First-principles data

According to optB88-vdW//r²SCAN+rVV10, acetic acid adsorbed on amorphous Ta<sub>2</sub>O<sub>5</sub> with 4.7 OH per 100 Å² of surface (surface cell area 1.27 nm²) (remark: not checked against measurements; one patch of a glass that a learned potential made; the slab has a lower form) has a molecular adsorption energy (negative if bound) of -1.59 eV.
At the r2SCAN level, the gold-fluorine pair (Au<sub>Si</sub>–F<sub>i</sub>) in Si (net magnetization 2 μB (q = 0), 1 μB (q = -1)) (remark: it has rearranged away from the named sites; the spin is unsure; a lower electronic state was found; one vibration describes it poorly; such barriers missed their lab check, and real ones can be far lower) shows a classical capture barrier from the configuration-coordinate curves (electron capture at charge 0) of 0.01 eV, a Marcus capture barrier (electron capture at charge 0) of 0.00 eV and a Marcus capture barrier (hole capture at charge -1) of 0.39 eV.
According to r²SCAN on HSE06 geometries, Al on Si's site next to interstitial O in 4H-SiC in P63mc (4H polytype, charge 0, spin 1/2, on the quasi-cubic site of Si, about Cs symmetry, nucleus: Si with 4 C at 1.87 to 1.89 Å, 4.48 Å from the atom with the most spin, mean of 2 alike) has a net spin on the atom (in its Voronoi cell) of 0.008 electrons.
According to ωB97X-D3(BJ), the reactant complex for Al(CH<sub>3</sub>)<sub>3</sub> + Si(OH)(CH<sub>3</sub>)(OSiH<sub>3</sub>)<sub>2</sub> → Al(OSi(CH<sub>3</sub>)(OSiH<sub>3</sub>)<sub>2</sub>)(CH<sub>3</sub>)<sub>2</sub> + CH<sub>4</sub> in the gas phase (singlet; second reactant: a molecular model of a silanol beside a methyl; surface modeled: a low-k organosilicate) has an entropy at 298 K and 1 bar relative to the separated reactants of -183.3 J/(mol K) and a total Hirshfeld charge on the first reactant's atoms of -0.26 e.
At the r²SCAN ΔSCF on r²SCAN+rVV10 geometries level, an N atom (in C6H18HfN3; bonded to 2 C and Hf; one of 3 alike) of the adsorbed product of the step S-H* + Hf(NMe2)4 → S-Hf(NMe2)3* + HNMe2 on zinc-blende ZnS(110), with one H2S for each top Zn, a third of them split into SH and H (0.82 nm⁻² coverage) (remark: not checked against measurements; the surface is metastable, as it has a lower form; the product may have lower forms) shows a core-level N 1s binding-energy shift (relative to N bonded to 2 C and Hf in gaseous Hf(NMe2)4) of -0.67 eV, an initial-state part of the N 1s shift (relative to N bonded to 2 C and Hf in gaseous Hf(NMe2)4) of 0.36 eV and a final-state (screening) part of the N 1s shift (relative to N bonded to 2 C and Hf in gaseous Hf(NMe2)4) of -1.03 eV.
According to transition-state theory on r²SCAN+rVV10, the reaction Si-H + HF → Si-F + H2 of one molecule with one Si-H bond in hydrogenated amorphous SiCN with 39 atomic percent hydrogen (simulated as Si<sub>36</sub>N<sub>22</sub>C<sub>28</sub>H<sub>54</sub>) (one representative bond, length 1.49 Å, reacting Si center with 1 H and 3 C neighbors, departing H with 1 Si) (remark: not checked against measurements; the glass is a bond-switching model; may be several orders of magnitude too high; no tunnelling or back reaction) has a log10 of the rate constant in s⁻¹ (once the molecule is beside the bond, 25 °C) of -12.9 and a log10 of the rate per bond in s⁻¹ (in equilibrium with the gas at 1 bar, 25 °C) of -13.2.
At the rev-vdW-DF2 level, H<sub>2</sub> adsorbed on Rh(111) already carrying 7.9 O adatoms per square nanometre (supercell area of 1.01 nm²) shows a H-H bond length within the adsorbate of 0.75 Å.
At the ωB97M-V//ωB97X-D3(BJ) level, the reactant complex of the gas-phase reaction Al(CH3CH(CH3)O)(CH3)2 + Si(NH2)(OSiH3)3 → Al(CH3)2(NH2) + Si(OSiH3)3(OCH(CH3)2) (singlet; second reactant: a molecular model of an amino group on oxide; surface modeled: silicon oxynitride) (remark: not checked against measurements) shows an enthalpy at 298 K relative to the separated reactants of -113.6 kJ/mol.
According to r²SCAN on HSE06 geometries, iron on the titanium site in rutile TiO<sub>2</sub> in P4<sub>2</sub>/mnm, tetragonal (charge +1, spin 3/2, about C2v symmetry, nucleus: O with 3 Ti at 1.88 to 2.20 Å, 4.34 Å from the atom with the most spin) (remark: this charge is never the stable one; the ground state is unsure) has a quadrupole coupling eQVzz/h of ¹⁷O of -2.09 MHz and a net spin on the atom (in its Voronoi cell) of -0.004 electrons.
According to transition-state theory on r²SCAN+rVV10, the reaction OH* + pyrrole → NC4H4* + H2O on amorphous Al2O3 with 7.2 OH per nm² (1.11 nm² cell, gas at 10 Pa) (remark: this method missed its lab check on sticking probabilities; includes a surface proton's move; one patch of a glass that a learned potential made; other bonds change too; the slab has a lower form) has a Arrhenius activation energy of the reaction from the adsorbed state (250 °C) of 0.90 eV, a log10 of the prefactor of the reaction from the adsorbed state in s⁻¹ (250 °C) of 11.5 and a log10 of the rate constant of the reaction from the adsorbed state in s⁻¹ (250 °C) of 2.8.
At the DD-PBE0 level, substitutional N at the O site in a-InGaZnO with In:Ga:Zn = 1:1:2 (O site, d(Ga–O) = 1.86, 1.88 Å and d(Zn–O) = 1.99 Å in the defect-free cell) (remark: a learned potential made the glass; not checked against measurements, and a related check on crystals missed; a single hole may be bound too weakly; one site in one model) shows a transition level below conduction band (0/-1) of 1.17 eV and a transition level above valence band (0/-1) of 2.24 eV.
According to HSE06 (partly with r²SCAN force constants) + T-matrix and Boltzmann transport, carbon on the boron site in cubic BN (charge state +1, free-carrier scattering neglected, defect concentration 1 × 10²⁰ cm⁻³) (remark: the same calculation in r2SCAN missed its lab check on dopants that give free carriers; the defect's scattering is probably a little low) has a reduction of the lattice thermal conductivity at 300 K of 6.0 % and an added thermal resistivity at 300 K of 0.070 m K/kW.